DFT results

* palmierite-type O₈P₂Sr₃, (0001)-plane biaxial strain: +1.6%, cell clamped out of plane: GGA-PBE calculated band gap 5.24 eV
* KSr2AsI2 [P-6m2]: rSCAN calculated band gap 1.35 eV
* HfO₆Pb₂Sn [R3m, No. 160]: GGA-PBE calculated band gap 2.99 eV
* N₂ScY [P4/mmm, No. 123]: r²SCAN calculated band gap 0.45 eV
* CdO₂Sn [P4/nmm, No. 129]: GGA-PBEsol calculated band gap 0.98 eV
* Ag₅CuGaSn [Pmm2, No. 25], +1.5% strain along the [100] axis, no transverse cell relaxation: revPBE+D3(BJ) calculated band gap 0.00 eV
* ScInN2 [R-3m], +2% biaxial strain in the (0001) plane: GGA-PBE calculated band gap 1.13 eV
* molybdenum(IV) telluride, two-dimensional crystal: LDA calculated band gap 1.16 eV
* MoSnSe4 [P-6m2], on the lattice of MoReSe4: rev-vdW-DF2 calculated band gap 0.00 eV
* B₃PSb₂ [P3m1, No. 156], +1% (0001) biaxial strain: PBE+SOC calculated band gap 0.44 eV
* CdP₂S₆Sn, two-dimensional crystal: optB88-vdW calculated band gap 2.05 eV
* Ge₂HfN₄ [Pm, No. 6], +1.5% (010) biaxial strain: HSE06@PBE calculated band gap 2.62 eV
* BaPSe₃ [P2₁/c, No. 14]: GGA-PBE calculated band gap 2.15 eV
* GeMgO₆Ti₂ [R3, No. 146]: TPSS calculated band gap 1.66 eV
* CdHgSeTe [R3m, No. 160], +3% (0001) biaxial strain: LAK (remark: doubtful: so small a gap may close between the k-points) calculated band gap 0.04 eV
* bismuth oxysulphide [I4/mmm, No. 139], cell parameters taken from Bi₂O₂Se: GGA-PBE calculated band gap 0.62 eV
* scotlandite (lead sulphite): HSE06@PBE (remark: doubtful: the step to a band edge, which was taken from another method's bands, may not hold here) calculated band gap 4.43 eV
* As₅Ga₄In [R3m, No. 160]: GGA-PBEsol calculated band gap 0.00 eV; vs measured: Ga0.8In0.2As (alloy, F-43m): band gap 1.13 eV (film, 300 K, direct, epitaxial single crystal on (100) GaAs, n = 1e17 to 1e18 cm-3, electroreflectance)
* GeO₈Si₃ [Cmmm, No. 65]: HSE calculated band gap 5.98 eV
* S₆W₂Zr [P3̄m1, No. 164]: LDA calculated band gap 0.00 eV
* GeTi [F4̄3m, No. 216]: HSE calculated band gap 0.64 eV
* half-Heusler PtSnZr: GW (G₀W₀@PBE) calculated band gap 1.27 eV
* S₃SeZn₄ [P3m1, No. 156], under +3.6% shear between [0001] and [11̄00]: GGA-PBE calculated band gap 1.43 eV
* SnPF [P-6m2]: WC calculated band gap 0.00 eV